First-principles data

crystal	space group	method	remark	energy relative to the I-4m2 order [meV/atom]
In3P2Sb	C2221	r2SCAN	doubtful: it includes the strain energy of another functional's geometry	-10.38
Ga3PSb2	C2221	B3LYP	doubtful: it includes the strain energy of another functional's geometry	-21.96